{"formula": "In2GaTeSe2", "sg": "Cm", "case": "sheet, 2 layers", "xc": "rVV10", "cleavage energy [J/m2]": 0.4}
{"formula": "monoclinic GeBiGaTe4", "sg": "C2/m, monoclinic", "case": "ultrathin sheet, layer count 1", "xc": "r²SCAN+rVV10", "remark": "doubtful: the cells may differ in a second way, such as a distortion that only some of them made, so their differences needn't come from the stated change", "cleavage energy [J/m2]": 0.3}
{"formula": "monoclinic ordered Hf0.6Zr0.4S0.2Se1.8", "sg": "Cm, monoclinic", "case": "ultrathin sheet, layer count 1", "xc": "PET-OMat-S+D3(BJ) (machine-learned potential)", "cleavage energy [J/m2]": 0.4}
{"formula": "WMoS4", "sg": "Cm", "case": "sheet, 2 layers", "xc": "HSE06+D3", "cleavage energy [J/m2]": 0.4}